Computed values

TASK on r2SCAN geometries gives InGaZnO4 (R3m) with Zr on 11.1% of the In sites (1.4×10²¹ cm⁻³) (crystal with Ga and Zn in separate layers, periodic array of neutral dopants, at the undoped r2SCAN lattice, no spin-orbit coupling) (remark: not checked against measurements) a relative band velocity at EF (doped/undoped, with the dopant-array band-folding correction) of 0.97, a Fermi-surface spectral weight of the unfolded band of 95 %, a Zr-derived fraction of the band at the Fermi level EF of 1.4 % and a pre-doping band weight on the replaced atom at EF of 2.8 %. ωB97X-D3(BJ) gives gaseous ZnO⁻ (doublet, anion of: zinc monoxide) a Zn Hirshfeld charge of -0.27 e, an O Hirshfeld charge of -0.73 e, a Hirshfeld spin density on Zn of 0.63 and a Hirshfeld spin density on O of 0.37. B3LYP-D4/C-PCM gives the fifth intermediate in the aqueous cleavage of the Si-N bond of Si(NH2)3-NH2 (a cluster model of silicon nitride) by water (helped by acetic acid) (3 further explicit waters, etchant at 1 mol/L, associative path; at this point: adduct) a r(Si–N_leaving) of 1.944 angstrom, a Si–O bond distance (new bond) of 1.671 angstrom and a ∠(new bond, bond to LG) of 92 °. rev-vdW-DF2 gives Ru_3 on hydroxylated α-Al₂O₃(0001) (15.3 bridging OH nm⁻²) (lowest-energy structure found, unreacted with the surface) (remark: the same calculation in r2SCAN+rVV10 missed its lab check) an energy per metal atom referenced to the bulk phase of the metal of 4.02 eV and an Eb = (E_slab + n E_atom − E_cluster/slab)/n of 3.14 eV. transition-state theory on PBE0-D3(BJ) gives the gas-phase reaction WCp2H2 + HF → WCpH2F + CpH (remark: not checked against measurements; the barrier from the reactants' complex may be much higher) a log10 k_eff (s⁻¹) per molecule at 100 Pa co-reactant pressure and 200 °C of -13.1, a log10 k_eff (s⁻¹) per molecule at 100 Pa co-reactant pressure and 300 °C of -10.2 and a log10 k_eff (s⁻¹) per molecule at 100 Pa co-reactant pressure and 400 °C of -8.3. RPBE//rev-vdW-DF2 predicts that the elementary step W(CH₃)₆* + * → W(CH₂)(CH₃)₅* + H* on W(110) (remark: a reactant or product has no intact minimum; the reactant is unbound in this method, so this means little) has an activation energy from the adsorbed reactant of 0.58 eV. HSE06 on r2SCAN geometries predicts that an O atom (of a hydroxyl; neighbours Ga at 2.04 Å (which has 5 O), In at 2.09 Å (6 O); H at 0.982 Å; 0.98 Å from the defect) at interstitial H (charge +1; as a hydroxyl; nearest metals In at 2.7 Å, Ga at 2.7 Å, In at 2.7 Å, Ga at 2.8 Å and In at 2.9 Å) in a-InGaO (In:Ga = 1:1) (remark: such values missed their lab check; a learned potential made the glass; includes a lasting rearrangement of the glass) has a ¹⁷O quadrupole coupling constant (C_Q) of -5.52 MHz and an electric-field-gradient (EFG) asymmetry η of 0.87. rev-vdW-DF2 gives C₂H₄* → CH₂CH* + H* on Rh(111) precovered with 4.0 CH/nm² (in-plane cell area 1.01 nm²) (remark: this method missed its lab check on clean surfaces' barriers; any barrier to entering the layer is left out) a transition-state energy referenced to the vapour-phase reactant of -0.73 eV.